First-principles data

Task: estimate the HSE result for hexagonal Nb2ZnC in P6_3/mmc (biaxially strained by +1% in the (10-10) plane).
Answer: DOS near E_F (about ±0.2 eV) 0.227 states/eV per atom, strain-induced change in total energy 1.761 meV/atom and mean biaxial stress (tension positive) 2.515 GPa

Task: estimate the AM05 result for cubic AgLaYAl in F-43m.
Answer: DOS near E_F (about ±0.2 eV) 1.085 states/eV per atom and average band velocity magnitude at E_F 1.991 10⁵ m/s